Computed values

* potassium tritelluride (K2Te3) (Pnma, No. 62), Cs_K center, 1 of 24 replaced: DFT (r2SCAN) energy of substitution -0.01 eV